DFT results

formula; symmetry; case; method; remark; result
VGaO2; R-3m; -; HSE06; doubtful: the cells may be in different spin or electronic states, so their differences needn't come from the stated change; "density of states within about 0.2 eV of the Fermi energy 0.402 states/eV per atom; ⟨v_F⟩ 4.044 10⁵ m/s"
CrAu5; Cmmm; -0.75% biaxial strain in the (001) plane; HSE06; -; theoretical bandgap energy 0.00 eV